First-principles data

Calculations on monoclinic F<sub>5</sub>Pd (C2/c) with r²SCAN+rVV10 yield a mean phonon frequency (Pd) of 270 cm-1 and a mean phonon frequency (F) of 326 cm-1.
Calculations on orthorhombic Cu<sub>2</sub>S<sub>2</sub>Se<sub>2</sub>SiZn (Fmm2) with DFT-r2SCAN yield a mean phonon frequency (Cu) of 122 cm-1, a mean phonon frequency (Zn) of 138 cm-1, a mean phonon frequency (Si) of 361 cm-1, a mean phonon frequency (Se) of 168 cm-1 and a mean phonon frequency (S) of 279 cm-1.
With DFT-r2SCAN, we obtain for monoclinic Ca<sub>3</sub>P<sub>4</sub>Zn<sub>2</sub> (C2/m) a mean phonon frequency (Ca) of 172 cm-1, a mean phonon frequency (Zn) of 141 cm-1 and a mean phonon frequency (P) of 242 cm-1.
Calculations on monoclinic BaCaSr<sub>2</sub>Te<sub>4</sub> (P2/m) with r²SCAN+rVV10 yield a mean phonon frequency (Ba) of 92 cm-1, a mean phonon frequency (Sr) of 105 cm-1, a mean phonon frequency (Ca) of 134 cm-1 and a mean phonon frequency (Te) of 88 cm-1.
Calculations on rhombohedral O<sub>3</sub>SeY<sub>3</sub> (R-3) with DFT-r2SCAN yield a mean phonon frequency (Y) of 181 cm-1, a mean phonon frequency (O) of 398 cm-1 and a mean phonon frequency (Se) of 155 cm-1.
With r²SCAN+rVV10, we obtain for tolbachite (copper(II) chloride) (C2/m) a mean phonon frequency (Cu) of 156 cm-1 and a mean phonon frequency (Cl) of 188 cm-1.
Calculations on trigonal Ba<sub>3</sub>Nb<sub>2</sub>O<sub>9</sub>Zr (P-3m1) with DFT-r2SCAN yield a mean phonon frequency of 295 cm-1, a Debye temperature of the mean phonon frequency of 566 K, a widest phonon gap of 61 cm-1, a zero point energy of 54.9 meV/atom and an isochoric specific heat at 298 K of 0.371 J/(g K).
Calculations on monoclinic C<sub>5</sub>H<sub>9</sub>NO<sub>2</sub>PbS (P2<sub>1</sub>) with r²SCAN+rVV10 yield a mean phonon frequency (N) of 669 cm-1, a mean phonon frequency (H) of 1679 cm-1, a mean phonon frequency (Pb) of 71 cm-1, a mean phonon frequency (C) of 843 cm-1, a mean phonon frequency (O) of 472 cm-1 and a mean phonon frequency (S) of 260 cm-1.
Calculations on monoclinic Al<sub>2</sub>BiGaS<sub>6</sub> (C2/c) with r²SCAN+rVV10 yield a mean phonon frequency (Bi) of 78 cm-1, a mean phonon frequency (Ga) of 178 cm-1, a mean phonon frequency (Al) of 315 cm-1 and a mean phonon frequency (S) of 244 cm-1.
Calculations on C7H3N2NaO6 (P3121) with r²SCAN+rVV10 yield a mean phonon frequency (Na) of 200 cm-1, a mean phonon frequency (C) of 891 cm-1, a mean phonon frequency (O) of 478 cm-1, a mean phonon frequency (N) of 910 cm-1 and a mean phonon frequency (H) of 1651 cm-1.
Calculations on LiNbO3-type ZnTiO3 (R3c) with DFT-r2SCAN yield a mean phonon frequency (Zn) of 166 cm-1, a mean phonon frequency (Ti) of 316 cm-1 and a mean phonon frequency (O) of 430 cm-1.
With DFT-r2SCAN, we obtain for orthorhombic ordered Ba<sub>1.5</sub>Ca<sub>0.5</sub>Si (Ibam) a mean phonon frequency (Ba) of 68 cm-1, a mean phonon frequency (Ca) of 157 cm-1 and a mean phonon frequency (Si) of 182 cm-1.
With DFT-r2SCAN, we obtain for orthorhombic EuLiO<sub>2</sub> (Pnma) a mean phonon frequency (Li) of 400 cm-1, a mean phonon frequency (Eu) of 133 cm-1 and a mean phonon frequency (O) of 338 cm-1.
With DFT-r2SCAN, we obtain for tetragonal Gd<sub>2</sub>O<sub>5</sub>Re (P4/n) a mean phonon frequency (Gd) of 131 cm-1, a mean phonon frequency (Re) of 201 cm-1 and a mean phonon frequency (O) of 419 cm-1.
With r²SCAN+rVV10, we obtain for tetragonal Ba<sub>3</sub>S<sub>5</sub>Ti (I4/mcm) a mean phonon frequency (Ba) of 83 cm-1, a mean phonon frequency (Ti) of 306 cm-1 and a mean phonon frequency (S) of 200 cm-1.
With DFT-r2SCAN, we obtain for tetragonal BaPt<sub>2</sub>S<sub>3</sub> (P4<sub>1</sub>2<sub>1</sub>2) a mean phonon frequency (Ba) of 66 cm-1, a mean phonon frequency (Pt) of 126 cm-1 and a mean phonon frequency (S) of 294 cm-1.
Calculations on Ba2ZrTe2S2 (I4/mmm) with r²SCAN+rVV10 yield a mean phonon frequency (Ba) of 76 cm-1, a mean phonon frequency (Zr) of 154 cm-1, a mean phonon frequency (Te) of 87 cm-1 and a mean phonon frequency (S) of 214 cm-1.
Calculations on cubic BiK<sub>3</sub>O<sub>3</sub> (I-43m) with DFT-r2SCAN yield a mean phonon frequency (K) of 133 cm-1, a mean phonon frequency (Bi) of 101 cm-1 and a mean phonon frequency (O) of 329 cm-1.
Calculations on tetragonal Be<sub>2</sub>CaN<sub>2</sub> (I4/mcm) with DFT-r2SCAN yield a mean phonon frequency (Ca) of 202 cm-1, a mean phonon frequency (Be) of 702 cm-1 and a mean phonon frequency (N) of 527 cm-1.
Calculations on tetragonal B<sub>4</sub>Rh<sub>4</sub>Sm (P4<sub>2</sub>/nmc) with DFT-r2SCAN yield a mean phonon frequency (Sm) of 115 cm-1, a mean phonon frequency (Rh) of 166 cm-1 and a mean phonon frequency (B) of 449 cm-1.
With r²SCAN+U, we obtain for tetragonal ZnMn<sub>2</sub>O<sub>4</sub> (zinc manganite) (I4<sub>1</sub>/amd) a mean phonon frequency (Zn) of 183 cm-1, a mean phonon frequency (Mn) of 281 cm-1 and a mean phonon frequency (O) of 450 cm-1.
With DFT-r2SCAN, we obtain for GdY15O24 (C2) a mean phonon frequency (Gd) of 147 cm-1, a mean phonon frequency (Y) of 199 cm-1 and a mean phonon frequency (O) of 400 cm-1.
Calculations on rock-salt InP (Fm-3m) with DFT-r2SCAN yield a mean phonon frequency (In) of 98 cm-1 and a mean phonon frequency (P) of 189 cm-1.
With DFT-r2SCAN, we obtain for rhombohedral N<sub>2</sub>ScTi (R-3m) a mean phonon frequency (Sc) of 297 cm-1, a mean phonon frequency (Ti) of 258 cm-1 and a mean phonon frequency (N) of 513 cm-1.